Crystal; Space group; Theory; Volume [A^3/atom]
In3Al2N5; Imm2; r2SCAN; 13.3
wolframite-type ScTaO4; #13; r2SCAN; 11.7
Nb2TiTaO8; Pmmm; PET-OMat-S (machine-learned potential); 11.9
Zr4CoAu; I422; EAM (force field); 20.5